{"compound": "α-cristobalite SiO2(101) with 4.9 single silanols per nm²", "system": "band of the antisymmetric C-H stretch of CH3 bonded to Hf (2 modes per cell) at the reacting site after the step O-H* + HfCp2Me2 → O-Hf(C5H5)2Me* + CH4, 1.6 nm² cell", "method": "r²SCAN+rVV10", "remark": "such values missed their lab check in r2SCAN+rVV10; the product may have lower forms", "harmonic wavenumber (intensity-weighted mean) [cm-1]": 3071, "anharmonic wavenumber (Morse estimate) [cm-1]": 2941, "harmonic wavenumber with D in place of H [cm-1]": 2271}
{"compound": "CoSi2", "space_group": "Fm-3m", "system": "randomly placed In atoms on Si sites, 12.1 per 100 lattice sites, or 18% of the Si sites, atoms at rest, averaged over directions", "method": "LDA + Kubo-Greenwood on PBEsol geometries", "residual resistivity [μΩ cm]": 76.0, "residual resistivity per defect concentration [μΩ cm per % of sites]": 6.3}
{"compound": "amorphous Ga-Zn oxide (Ga:Zn = 5:1)", "system": "Zn atom (bonded to 4 O at 1.92 to 2.00 Å), defect-free, quenched sample 5", "method": "HSE06 on r²SCAN geometries", "remark": "such values missed their lab check; a learned potential made the glass; the sign means little, as η is near 1", "quadrupole coupling C_Q of ⁶⁷Zn [MHz]": -13.5}
{"compound": "4H-silicon carbide", "system": "C self-interstitial next to the C self-interstitial (C_i–C_i), charge-state-specific ground-state geometry", "method": "r²SCAN", "remark": "not checked against measurements", "lowest principal value of the elastic dipole (positive if it expands the crystal) (charge +2, Fermi level at the valence band top) [eV]": 5.9, "middle principal value of the elastic dipole (positive if it expands the crystal) (charge +2, Fermi level at the valence band top) [eV]": 21.6, "highest principal value of the elastic dipole (positive if it expands the crystal) (charge +2, Fermi level at the valence band top) [eV]": 57.1}
{"compound": "one Zn atom replacing an Ti atom in the topmost plane of the C54-TiSi2(131) surface terminated by both Si and Ti", "system": "shortest axis a, longest axis c", "method": "r²SCAN+rVV10 on rescaled rev-vdW-DF2 geometries", "remark": "the same calculation in rev-vdW-DF2 missed its lab check on pure metals", "substitution energy (Zn taken from solid Zn, Ti returned to solid Ti) [eV]": 1.15, "segregation energy (from the like site 4.6 Å deep, negative if this site is favored) [eV]": -2.16}
{"compound": "pristine Mo(110)", "system": "Cl atom (in Cl2W; bonded to W, and to 3 Mo of the surface) of reacted WCl6 (split into Cl2W (on Mo) and 4 × Cl (on Mo)), areal coverage of 0.89 per square nanometer", "method": "PBEsol ΔSCF on r²SCAN+rVV10 geometries", "remark": "not checked against measurements; other products may be lower", "core-level Cl 2p3/2 binding-energy shift (relative to Cl bonded to W in gaseous WCl6, after adding the adsorbate-free surface's work function) [eV]": -1.07}
{"compound": "GaN (gallium nitride)", "system": "B replacing Ga next to As replacing N (B_Ga–As_N), charge +4, C1 symmetry, local vibrational mode: the 5th highest of 5 found about its light atoms, in a phonon gap", "method": "r²SCAN", "remark": "its lab check passed, but had no case like this; further local modes may be missing", "isotope shift of the harmonic wavenumber (¹⁰B in place of ¹¹B at the defect's B) [cm-1]": 3.4}
{"compound": "baddeleyite-type hafnium oxide", "system": "Sr replacing Hf next to N replacing O (Sr_Hf–N_O), charge +3, on the O site with 3 Hf at 2.04 to 2.14 Å, atom: O with 1 N at 1.27 Å, 2 Hf at 2.24 to 2.63 Å and 1 Sr at 2.40 Å, 1.3 Å from the defect", "method": "r²SCAN ΔSCF", "remark": "such values missed their lab check", "initial-state part of the O 1s shift (relative to the same site in the perfect crystal) [eV]": 4.74}
{"compound": "amorphous In-Ga-Zn oxide (In:Ga:Zn = 5:1:6)", "system": "Ga atom (bonded to 5 O at 1.82 to 2.16 Å), defect-free, quenched sample 6", "method": "r²SCAN", "remark": "such values missed their lab check; a learned potential made the glass", "quadrupole coupling C_Q of ⁷¹Ga [MHz]": 16.7, "field-gradient asymmetry η": 0.79}
{"compound": "non-crystalline In–Ga–Zn oxide with [In]:[Ga]:[Zn] = 1:2:1", "system": "In atom (neighbours O at 2.04, 2.12, 2.15, 2.16, 2.21 and 2.61 Å; nearest metal Ga at 3.03 Å; 4.93 Å from the defect) at an O vacancy holding one H (charge 0; as H on metal; the missing O was bonded to 2 Ga and 1 Zn; nearest metals Zn at 1.7 Å, Ga at 1.9 Å, Ga at 1.9 Å, Ga at 3.1 Å and Zn at 3.3 Å)", "method": "r²SCAN", "remark": "a learned potential made the glass; it may ionize in a larger cell; this form is never the stable one in HSE06", "net s spin on the atom (in its PAW sphere) [electrons]": 0.008, "net p spin on the atom (in its PAW sphere) [electrons]": 0.003, "net d spin on the atom (in its PAW sphere) [electrons]": 0.001}
{"compound": "hexagonal boron nitride", "system": "Mg replacing B (Mg_B), q = +1, S = 1, approximately C3v symmetry, experimental lattice", "method": "r²SCAN on HSE06 geometries", "net spin on all the B atoms [electrons]": 0.03, "net spin on all the Mg atoms [electrons]": 0.00, "net spin on all the N atoms [electrons]": 1.97}
{"compound": "amorphous In-Ga oxide (In:Ga = 2:1)", "system": "In atom (bonded to 5 O at 2.02 to 2.28 Å), defect-free, quenched sample 6", "method": "r²SCAN", "remark": "such values missed their lab check, which had only other elements; a learned potential made the glass", "quadrupole coupling C_Q of ¹¹⁵In [MHz]": -108, "field-gradient asymmetry η": 0.65}